B3LYP-D4/C-PCM gives the TS1 structure for attack of HF on TaO(OH)2-OTaO(OH)2 (a molecular model of Ta2O5) leading to Ta–O cleavage in water (1 further explicit water, etchant at 1 mol/L, a path on which the metal first binds the new group; at this point: Ta-F forms and H transfer) an interatomic distance r(Ta-O) for the bond to the departing group of 1.912 Å, an unsigned wavenumber of the imaginary mode of 52 cm⁻¹, a forming Ta–F bond distance of 3.216 Å and a forming bond–leaving group bond angle of 75 degrees.